First-principles data

1. solute Mn at the Σ11 (332) [1-10] symmetric tilt boundary of a bcc Mo bicrystal, number of solute atoms per unit GB area = 1.07 nm⁻²: RPBE (remark: the same calculation in r2SCAN missed its lab check) energy change on moving the solute from its most stable bulk Mo site to the most stable segregation site (negative if bound) -0.64 eV